crystal, system, method, remark, interaction energy (0.5 Å apart) [eV], interaction energy (0.6 Å apart) [eV], interaction energy (0.7 Å apart) [eV], interaction energy (0.8 Å apart) [eV], interaction energy (0.9 Å apart) [eV], interaction energy (1 Å apart) [eV]
two-atom system of uncharged P and Tc in free space, "most stable electronic state found, E = 0 for the dissociated atoms", scalar-relativistic PBE0, not checked against measurements, 1202.4, 688.5, 420.9, 265.0, 166.5, 102.8